First-principles data

Na5PSiZn in P-6m2, No. 187 | LAK | calculated density: 2.32 g/cm³ | formation energy with respect to competing phases: 24 meV atom⁻¹
elpasolite Cs2F6LuNa | HSE06 | computed E_gap: 9.2 eV
NaVMo2O8 in P2 | r2SCAN+U | atomic volume: 11 Å3/atom
ordered In0.5Al1.5O3 in R32, No. 155 | PBE | E_f: -2.6 eV/atom